chalcopyrite MgSiAs2 (I-42d), neutral Li interstitial, 32-atom cell, from the pure elements
functional: GGA-PBE
E_f: 0.4 eV

Ta3CN2 (R32), neutral C vacancy, 24-atom cell, from the pure elements
functional: PET-OMat-S (machine-learned potential)
E_f: 2.5 eV

rhombohedral Ge₄Si₃C (#160), neutral silicon-on-carbon antisite defect, supercell size: 32 atoms
functional: DFT-LDA
density of states within about 0.4 eV of the Fermi energy: 0.118 states/eV per atom

rhombohedral La₂ScAlO₆ (#148)
functional: GGA-PBE
formation energy: -3.4 eV/atom

rutile SnO₂, oxygen-site phosphorus, site fraction 1/16
functional: AM05
total magnetization of the cell: 0.926 Bohr magnetons
max. atomic spin moment m_s: 0.351 Bohr magnetons

monoclinic Ba₂LaTaO₆ (#12), (010)-oriented surface, 6.0-Å-thick slab
functional: GGA-PBEsol
ionization potential: 4.6 eV

orthorhombic YNiRh₄ (#65)
functional: GGA-PBEsol
formation energy: -0.3 eV/atom

α-quartz SiO₂ (#154), oxygen-site nitrogen, N doping level: 16.7%
functional: GGA-PBEsol
remark: doubtful
max. atomic spin moment m_s: 0.508 Bohr magnetons